{"formula": "NiAgAl2", "sg": "R3m, rhombohedral", "case": "+3% (0001) biaxial strain", "xc": "DFT (PBE)", "strain normal to the (0001) plane [%]": -2.084}
{"formula": "ordered Sn0.4375Si0.5625", "sg": "R3m, rhombohedral", "case": "-3% (0001) biaxial strain", "xc": "DFT (PBEsol)", "strain normal to the (0001) plane [%]": 1.912}
{"formula": "GaAlO3", "sg": "R-3, rhombohedral", "case": "+0.8% (0001) biaxial strain", "xc": "DFT (PBE)", "strain normal to the (0001) plane [%]": -0.460}
{"formula": "InGaZnO4", "sg": "R3m", "case": "+1.5% biaxial strain in the (0001) plane", "xc": "DFT (PBE)", "strain normal to the (0001) plane [%]": -1.426}